DFT results

We ran MACE-MPA-0 (machine-learned potential) on tetragonal Br$_{5}$IrK$_{2}$ (No. 123) and found that its shear modulus (VRH average) is 4.52 GPa, its polycrystalline Young's modulus (Hill) is 11.92 GPa, its elastic modulus C$_{11}$ is 23.79 GPa, its elastic modulus C$_{12}$ is -0.66 GPa, its elastic modulus C$_{13}$ is 3.42 GPa and its elastic modulus C$_{33}$ is 44.07 GPa.